First-principles data

Task: estimate the AM05 result for cubic molybdenum [Im3̄m].
Answer: density of states within about 0.2 eV of the Fermi level 0.612 states/eV per atom, mean Fermi velocity 7.968 10⁵ m/s, shear modulus (Hill average) 128.5 GPa, Young's modulus (Hill average) 334.8 GPa, elastic constant C11 498.6 GPa and elastic constant C12 175.5 GPa
Measurements on Mo (Im-3m) find a shear modulus of 125 GPa (polycrystal, 293 K), a Young's modulus of 325 GPa (293 K), a C11 of 440.8 GPa (single crystal, 298 K, adiabatic) and a C12 of 176 GPa (bcc, single crystal, 298 K).

Task: estimate the PBE result for rhombohedral B₂NSb [R3m].
Answer: density of states within about 0.2 eV of the Fermi level 0.204 states/eV per atom and mean Fermi velocity 4.214 10⁵ m/s

Q: What does LDA give for orthorhombic Ni₂GeSi [Pmm2] (+2.4% uniaxial strain parallel to [100])?
A: The density of states within about 0.2 eV of the Fermi level is 0.287 states/eV per atom, the mean Fermi velocity is 5.940 10⁵ m/s, the energy relative to the unstrained cell is 1.122 meV/atom and the uniaxial stress, positive in tension is 0.988 GPa.

Task: estimate the PBE result for tetragonal TaNbCo₆ intermetallic [P4/mmm] (remark: doubtful: the differences between the cells may be largely numerical noise or rounding).
Answer: density of states within about 0.2 eV of the Fermi level 1.021 states/eV per atom

Task: estimate the PBEsol result for rhombohedral AlBSb₂ [R3m] (under biaxial strain of +0.75% in the (0001) plane).
Answer: density of states within about 0.2 eV of the Fermi level 0.059 states/eV per atom, energy relative to the unstrained cell 0.996 meV/atom and mean in-plane stress, positive in tension 0.963 GPa

Q: What does r²SCAN give for CsCl-type ScAg?
A: The density of states within about 0.2 eV of the Fermi level is 0.712 states/eV per atom, the mean Fermi velocity is 5.255 10⁵ m/s, the shear modulus (Hill average) is 33.40 GPa, the Young's modulus (Hill average) is 89.10 GPa, the elastic constant C11 is 115.6 GPa and the elastic constant C12 is 76.33 GPa.

Q: What does PBE give for orthorhombic Mg₂AuIn intermetallic [Pmm2] (under biaxial strain of -1% in the (010) plane)?
A: The density of states within about 0.2 eV of the Fermi level is 0.320 states/eV per atom, the mean Fermi velocity is 9.929 10⁵ m/s and the mean in-plane stress, positive in tension is -0.758 GPa.

Task: estimate the r²SCAN result for hexagonal TaWS₄ (tantalum tungsten sulfide) [P6̄m2] (+1% (0001) biaxial strain, out-of-plane dimension fixed).
Answer: density of states within about 0.2 eV of the Fermi level 0.379 states/eV per atom